Computed values

Within hybrid DFT (HSE06), CsK₂Cl₃ (cesium potassium chloride) (space group P3̄m1, trigonal) is found to have a volume per atom of 35.5 Å³ per atom.